DFT results

CdMg3Te4 [Pm] / rev-vdW-DF2 / hole mass (harmonic mean over directions): 0.415 m_e
Al4GeO8 [C2/m] / PBE+D3 / hole mass (harmonic mean over directions): 4.149 m_e
ordered W0.5Mo0.5Te2 [C2/m] / rev-vdW-DF2 (remark: doubtful) / hole mass (harmonic mean over directions): 1.507 m_e
Sn3GeO4, sheet / DFT-LDA / hole mass (harmonic mean over directions): 1.053 m_e
ordered Cd0.8Hg0.2S [R3m] / DFT (r2SCAN) / hole mass (harmonic mean over directions): 0.312 m_e
4H-CdI2 [P6_3mc], sheet, number of layers: 1 / DFT-LDA / hole mass (harmonic mean over directions): 0.651 m_e
Pb6SeTe5 [P-3m1] / DFT (r2SCAN) (remark: doubtful) / hole mass (harmonic mean over directions): 0.136 m_e
InAl4GaN6 [P1] / DFT (PBEsol) / hole mass (harmonic mean over directions): 0.712 m_e / energy of mixing from InGa5N6 and InAl5N6 in the R3 structure: -1.658 meV/atom
ZrHfGeSiO8 [I-4] / DFT (PBEsol) (remark: doubtful) / hole mass (harmonic mean over directions): 1.499 m_e
W3S5Te [Cm] / PBE+D3(BJ) / hole mass (harmonic mean over directions): 0.775 m_e
MgZnGa4O8 [F-43m] / PBE+D3 / hole mass (harmonic mean over directions): 2.210 m_e
BaPbTi2O6 [I4mm] / DFT (PBE) (remark: doubtful) / hole mass (harmonic mean over directions): 1.550 m_e
Ag6AsPS8 [Pm] / DFT (PBE) / hole mass (harmonic mean over directions): 0.855 m_e
Mo2S3Te [Cm], sheet, 1 layer / r²SCAN+D3(BJ) / hole mass (harmonic mean over directions): 3.484 m_e
HfSSe [Cm] / PBE+D3(BJ) / hole mass (harmonic mean over directions): 0.363 m_e
Pb3SSeTe [P3m1] / DFT (PBEsol) (remark: doubtful) / hole mass (harmonic mean over directions): 0.104 m_e
β-Sn3N4 / DFT (r2SCAN) (remark: doubtful) / hole mass (harmonic mean over directions): 2.686 m_e
ordered Sn0.5Ge0.5S2 [P2/m], sheet, 2 ML / PBE+D3(BJ) / hole mass (harmonic mean over directions): 0.507 m_e
Ga2Sc8InYN12 [C2/m] / DFT (PBEsol) / hole mass (harmonic mean over directions): 0.377 m_e / highest zone-centre vibration of the computed cell: 672.1 cm⁻¹
NaLiCr2F8 [Immm] / PBE+U / hole mass (harmonic mean over directions): 4.787 m_e / largest spin moment on one atom: 2.949 μB
AlGa2ScO6 [R3] / DFT (PBE) / hole mass (harmonic mean over directions): 1.809 m_e
ordered GaTe0.5S0.5, sheet / DFT (PBE) / hole mass (harmonic mean over directions): 0.181 m_e
Mg8Si3Ge [Pm-3m] / WC (remark: doubtful: the gap is so narrow that the bands may be inverted) / hole mass (harmonic mean over directions): 0.210 m_e
Zr2Br5Cl3 [P1] / TPSS (remark: doubtful) / hole mass (harmonic mean over directions): 1.631 m_e